Computed values

crystal & space group & method & K0 [GPa] & observed \\
\hline
C1 Ca1 Co1 & P21/c & DFT-r2SCAN & 109 & - \\
Th & Fm-3m & DFT-r2SCAN & 56 & bulk modulus = 54.3 GPa (298 K, isothermal) \\
Ga1 S6 Y3 & Cmc21 & DFT-r2SCAN & 69 & - \\
Ba8 Pt1 Rh3 & R-3m & r²SCAN+rVV10 & 13 & - \\
Ge1 Mn2 N1 Y1 & Cmcm & DFT-r2SCAN & 102 & - \\
Pt2 Rh3 Ru4 & C2/m & DFT-r2SCAN & 302 & - \\
Pd1 Sn1 Zr1 & F-43m & DFT-r2SCAN & 129 & - \\
Au2 Ge1 Pd8 & C2/m & DFT-r2SCAN & 166 & - \\
C4H6O6Zn & P21/c & r²SCAN+rVV10 & 42 & - \\
Cr8 In1 Ta3 & P3m1 & DFT-r2SCAN & 239 & - \\
Al8 Co1 Zr2 & P4/mmm & DFT-r2SCAN & 117 & - \\
C4H9N9O5 & P-1 & r²SCAN+rVV10 & 25 & - \\
Ni9 Sn2 Zr1 & P4/mmm & DFT-r2SCAN & 187 & - \\
Sc2AsSe & P63/mmc & DFT-r2SCAN & 89 & - \\
Al1 Cu4 La1 Sc2 & R-3m & DFT-r2SCAN & 71 & - \\
Au3 Ba2 In1 Zn4 & P-4m2 & DFT-r2SCAN & 60 & - \\